Computed values

CH3OH* → CH3O* + H* on θ-CuAl2(101) (Al/Cu-terminated) by optB88-vdW//rev-vdW-DF2 (remark: the same calculation in rev-vdW-DF2 missed its lab check) → activation barrier relative to the adsorbed reactant 0.40 eV, transition-state energy relative to the gas-phase reactant -0.34 eV